Within MACE-MPA-0 (machine-learned potential), orthorhombic PbSnS$_{2}$ (space group Pmm2, #25) is found to have a formation energy of -0.47 eV per atom.
Within DFT (PBE), trigonal K$_{3}$NaPb$_{8}$ (space group P3m1, #156) is found to have a density of states within about 0.4 eV of the Fermi level of 0.428 states/eV per atom.
AuPd4 (space group R-3m) was studied in EAM (force field), where its elastic constant C44 equals 37.41 GPa, its Poisson's ratio (Hill average) equals 0.393, its longitudinal speed of sound in a polycrystal equals 4.210 km/s, its transverse speed of sound in a polycrystal equals 1.765 km/s and its elastic Debye temperature equals 240.0 K.
Within DFT (PBEsol), Nb3Ir (space group Pm-3n) is found to have a formation energy of -0.44 eV per atom.
Within DFT (LDA), Sn2OF2 (space group C2/m) (+1% biaxial strain in the (001) plane) (remark: doubtful: the k-points may have missed a band edge, or a crossing of bands) is found to have a hole mass (harmonic mean over directions) of 1.020 m_e.
orthorhombic Sn$_{3}$GeO$_{8}$ (space group Pmm2, #25) was studied in SevenNet-0 (machine-learned potential), where its energy relative to the Immm order equals 5.234 meV/atom.
Within DFT (PBE), monoclinic ScAl$_{7}$N$_{8}$ (space group Pm, #6) is found to have a mean distance from the Sc site to its 4 nearest neighbours of 2.047 Å.
cubic cobalt monoaluminide (space group Pm$\bar{3}$m, #221) (constrained to the RuAl lattice) was studied in DFT (PBE), where its density of states within about 0.2 eV of the Fermi level equals 0.602 states/eV per atom, its mean Fermi velocity equals 2.720 10⁵ m/s and its largest spin moment on one atom equals 0.091 μB.
Within DFT (LDA), tetragonal Sr$_{2}$ZrPbO$_{6}$ (space group P4/mmm, #123) (constrained to the Ba$_{2}$ZrPbO$_{6}$ lattice) (remark: without LO-TO splitting) is found to have a highest zone-center phonon of 752 cm⁻¹.
W3MoSe3Te5 (space group Pm) (+1.6% uniaxial strain along [010]) was studied in DFT (r2SCAN), where its density of states within about 0.4 eV of the Fermi level equals 0.223 states/eV per atom.
vacancy-ordered double perovskite cesium hexachlorostannate(IV) was studied in DFT (LDA), where its electron effective mass equals 0.43 electron masses.
monoclinic TiMoTe$_{4}$ (space group P2/m, #10) was studied in rev-vdW-DF2, where its density equals 7.097 g/cm³, its mean distance to the nearest neighbour equals 2.751 Å, its lattice constant a equals 6.317 Å, its lattice constant b equals 3.647 Å, its lattice constant c equals 6.644 Å and its β of the conventional cell equals 90.35 °.
A two-dimensional crystal of Bi$_{2}$SeTe$_{2}$ was studied in DFT (PBEsol), where its electron affinity equals 4.59 eV.
Within DFT (PBE), orthorhombic Ni$_{2}$Ag$_{3}$Cu$_{2}$Ga (space group Pmmm, #47) ((001) plane strained biaxially by -1%) (remark: doubtful) is found to have a strain normal to the (001) plane of 1.546 %.
Within DFT (PBE), rhombohedral Sc$_{2}$TaNbSe$_{6}$ (space group R3, #146) (P = 1 GPa) is found to have a density of states within about 0.2 eV of the Fermi level of 0.495 states/eV per atom.
Within DFT (r2SCAN), RhO2 (space group P42/mnm) (+2.25% uniaxial strain along [110], other dimensions held) is found to have a density of states within about 0.2 eV of the Fermi level of 0.618 states/eV per atom.